{"compound": "intermetallic Hf₄Mn₂Fe₃Co₃", "space_group": "R3̄m, no. 166", "method": "HSE06 hybrid DFT", "remark": "doubtful: it includes the strain energy of another functional's geometry", "formation energy per atom [eV per atom]": 0.0}
{"compound": "Ag4Ba2SrCaBi4", "space_group": "C2/m", "method": "PBEsol+D3", "remark": "doubtful: it includes the strain energy of another functional's geometry", "formation energy per atom [eV per atom]": -0.6}